Calculated properties

According to rev-vdW-DF2//r²SCAN+rVV10, Si(OEt)4 adsorbed on fluorinated monoclinic HfO2(001), with 7.6 bridging F per nm² (coverage 0.95 × 10¹⁴ cm⁻², molecular state) (remark: not checked against measurements; one of several forms of this termination; the surface is metastable, as it has a lower form; at best metastable, as a reacted form is lower in r2SCAN+rVV10) has an E_ads (negative for stable adsorption) of -1.55 eV.

At the rev-vdW-DF2 level, SiO adsorbed on the Mo(111) surface (remark: this method missed its lab check) shows an adsorption energy (negative values indicate binding) of -4.12 eV and a formation energy (gas-phase references: H2O, SiH4, H2) of -2.81 eV.

According to rev-vdW-DF2, surface-bound SiH2Cl2 on silicon-terminated C54-TiSi2(111) (remark: this method missed its lab check; some starts fell apart, so it may be short-lived) has an adsorption energy (negative values indicate binding) of -0.46 eV and a formation energy (gas-phase references: HCl, SiH4, H2) of -2.05 eV.

According to r²SCAN+rVV10, ClF3 adsorbed on silicon (100)-(2×1) with one NH2 and one H on every dimer, the NH2 groups lined up on the same side of the row (coverage 0.85 × 10¹⁴ cm⁻², molecular state) (remark: not checked against measurements; at best metastable, as a reacted form is lower in r2SCAN+rVV10) has an E_ads (negative for stable adsorption) of -1.21 eV.

According to RPBE-D3//r²SCAN+rVV10, SiH2I2 on am-SiO2 with a surface OH concentration of 4.1×10¹⁴ cm⁻² (coverage 0.69 × 10¹⁴ cm⁻², molecular state) (remark: the same calculation in r2SCAN+rVV10 missed its lab check; one small patch, and a learned potential made the glass; the surface is metastable, as it has a lower form) has an E_ads (negative for stable adsorption) of -0.71 eV.

At the vdW-DF2 level, H2 adsorbed on bare Ir(111) (coverage 0.98 per nm², intact) (remark: the same calculation in r2SCAN+rVV10 missed its lab check; at best metastable, as a reacted form is lower in r2SCAN+rVV10) shows an E_ads (negative for stable adsorption) of -0.05 eV.

According to HSE06-D3//r²SCAN+rVV10, SiH3(NMe2) adsorbed on bare rutile TiO2(110) (coverage 0.87 × 10¹⁴ cm⁻², molecular state) (remark: not checked against measurements; depends on the slab's thickness; at best metastable, as a reacted form is lower in r2SCAN+rVV10) has an E_ads (negative for stable adsorption) of -1.33 eV.

According to optB88-vdW//rev-vdW-DF2, the CH2CH2CH2CH2CH2 ring adsorbed on Ru(0001) (remark: the same calculation in rev-vdW-DF2 missed its lab check) has an adsorption energy (negative values indicate binding) of -0.69 eV and a ΔE_f [CH4(g)/H2(g) reference] of 2.79 eV.

According to rev-vdW-DF2//r²SCAN+rVV10, Cl2 adsorbate on a substrate-free MoS2 monolayer (coverage 0.72 × 10¹⁴ cm⁻², molecular state) (remark: not checked against measurements) has an E_ads (negative for stable adsorption) of -0.27 eV.

According to r²SCAN+rVV10, MoO2Cl2 on TiN(111) terminated by a complete O layer in the following N positions, with H on one third of the O (coverage 1.08 × 10¹⁴ cm⁻², molecular state) (remark: not checked against measurements; an idealized termination) has an E_ads (negative for stable adsorption) of -1.23 eV.

According to r²SCAN+rVV10, RuCpEt(CO)2 adsorbed on Co(0001), with a full layer of H in fcc hollows (coverage 1.19 × 10¹⁴ cm⁻², molecular state) (remark: not checked against measurements) has an E_ads (negative for stable adsorption) of -0.69 eV.

According to HSE06-D3//r²SCAN+rVV10, HBr on hydroxylated β-Ga2O3(010) with 5.8 μ1-OH and 5.8 bridging OH per nm² (coverage 0.73 × 10¹⁴ cm⁻², molecular state) (remark: not checked against measurements; at best metastable, as a reacted form is lower in r2SCAN+rVV10) has an E_ads (negative for stable adsorption) of -0.38 eV.

According to HSE06-D3//r²SCAN+rVV10, H2O2 on am-InGaZnO4 with a surface OH concentration of 6.9×10¹⁴ cm⁻² (coverage 0.86 × 10¹⁴ cm⁻², molecular state) (remark: not checked against measurements; one small patch, and a learned potential made the glass; the surface is metastable, as it has a lower form) has an E_ads (negative for stable adsorption) of -1.09 eV.

At the r²SCAN+rVV10 level, SiCl2 on unpassivated NiSi(010) in Pnma notation (short axis = b) (coverage 0.89 × 10¹⁴ cm⁻², molecular state) (remark: not checked against measurements; the thin slab distorts; the surface is metastable, as it has a lower form; at best metastable, as a reacted form is lower in r2SCAN+rVV10) shows an E_ads (negative for stable adsorption) of -3.25 eV.

At the rev-vdW-DF2//r²SCAN+rVV10 level, atomic Cl adsorbed on chlorinated α-Al2O3(0001), with 5.1 terminal Cl and 5.1 bridging OH per nm² (areal density of adsorbates: 0.73 nm⁻²) (remark: not checked against measurements) shows an E_ads (negative for stable adsorption) of -0.96 eV and a ΔE_ads relative to ½ Cl2(g) of 0.46 eV.

At the r²SCAN+rVV10 level, O2 adsorbed on amorphous Si3N4 with 4.3 NH2 and 4.3 NH per nm² (coverage 0.86 × 10¹⁴ cm⁻², molecular state) (remark: not checked against measurements; one small patch, and a learned potential made the glass; the surface is metastable, as it has a lower form; at best metastable, as a reacted form is lower in r2SCAN+rVV10) shows an E_ads (negative for stable adsorption) of -0.18 eV.

According to rev-vdW-DF2, C2H4 on Al-terminated θ-CuAl2(001) (remark: this method missed its lab check) has an adsorption energy (negative values indicate binding) of -1.19 eV and a ΔE_f [CH4(g)/H2(g) reference] of 1.17 eV.

At the r²SCAN+rVV10 level, Si2H6 on fluorinated wurtzite ZnO(10-10) with 11.9 F/nm² (coverage 0.75 × 10¹⁴ cm⁻², molecular state) (remark: not checked against measurements; the surface is metastable, as it has a lower form; at best metastable, as a reacted form is lower in r2SCAN+rVV10) shows an E_ads (negative for stable adsorption) of -0.54 eV.

According to rev-vdW-DF2, SiMe3(NH2) adsorbed on bare Cu(111) (coverage 1.14 per nm², intact) (remark: the same calculation in r2SCAN+rVV10 missed its lab check) has an E_ads (negative for stable adsorption) of -0.83 eV.

According to optB88-vdW//rev-vdW-DF2, Co(iPr-amd)2 adsorbed on Co/Si-terminated CoSi2(110) (iPr-amd: N,N'-diisopropylacetamidinate) (remark: the same calculation in rev-vdW-DF2 missed its lab check) has an adsorption energy (negative values indicate binding) of -2.88 eV and an energy of formation from Co(s), CH4(g), NH3(g) and H2(g) of 12.01 eV.

At the r²SCAN+rVV10 level, Si(OEt)4 adsorbed on Ge(100)-(2×1), with one H on each dimer atom (coverage 0.78 per nm², intact) (remark: not checked against measurements) shows an E_ads (negative for stable adsorption) of -0.57 eV.

According to r²SCAN+rVV10//rev-vdW-DF2, Ru(acac)2(CO)2 adsorbed on Ru/Si-terminated CsCl-type RuSi(110) (acac: acetylacetonate) (remark: the same calculation in rev-vdW-DF2 missed its lab check) has an adsorption energy (negative values indicate binding) of -1.19 eV and an energy of formation from Ru(s), CH4(g), H2O(g) and H2(g) of 15.00 eV.

According to rev-vdW-DF2, atomic Br adsorbed on Mo/N-terminated β-Mo2N(001) (remark: this method missed its lab check) has an adsorption energy (negative values indicate binding) of -3.98 eV and a ΔE_f [HBr(g)/H2(g) reference] of -2.29 eV.

At the optB88-vdW//rev-vdW-DF2 level, atomic F adsorbed on Si-terminated tetragonal MoSi2(112) precovered with 9.7 F per nm² (A = 1.24 nm²) (remark: the same calculation in rev-vdW-DF2 missed its lab check on clean surfaces; the surface itself rearranges; may include a further rebuilding of the surface) shows an adsorption energy (negative values indicate binding) of -4.80 eV and a weakening of adsorption relative to the clean surface (positive if weaker) of 0.79 eV.

According to rev-vdW-DF2//r²SCAN+rVV10, N2H4 adsorbed on bare Si0.5Ge0.5(100), with buckled dimers (p(2×2)) (coverage 0.82 per nm², intact) (remark: the same calculation in r2SCAN+rVV10 missed its lab check; one random arrangement of the alloy) has an E_ads (negative for stable adsorption) of -1.57 eV.

At the RPBE-D3//r²SCAN+rVV10 level, SiH3(NiPr2) on the clean bixbyite Y2O3(111) surface (coverage 0.52 × 10¹⁴ cm⁻², molecular state) (remark: not checked against measurements) shows an E_ads (negative for stable adsorption) of -1.38 eV.

At the r²SCAN+rVV10//rev-vdW-DF2 level, WF4 on Si-terminated tetragonal WSi2(112) (remark: the same calculation in rev-vdW-DF2 missed its lab check; some starts fell apart, so it may be short-lived) shows an adsorption energy (negative values indicate binding) of -2.77 eV and a formation energy, ΔE_form, using solid W, HF gas and H2 gas as references of -2.49 eV.